DFT (r2SCAN) run on cubic iridium [Fm-3m], cleavage along a (111) plane doped with Ni at Ir sites, Ni coverage 3.91 atoms nm⁻² or 1 per 4 primitive 1×1 cells, no net cell charge, cleavage through a 2.22 Å interlayer gap (remark: r2SCAN probably overstates the clean faces' magnetism) finished: rigid separation energy (at a rigid opening of 0.25 Å) = 0.547 J/m², rigid separation energy (at a rigid opening of 0.45 Å) = 1.343 J/m², rigid separation energy (at a rigid opening of 0.65 Å) = 2.148 J/m², rigid separation energy (at a rigid opening of 0.9 Å) = 3.009 J/m², rigid separation energy (at a rigid opening of 1.4 Å) = 4.132 J/m², rigid separation energy (at a rigid opening of 2.2 Å) = 4.853 J/m²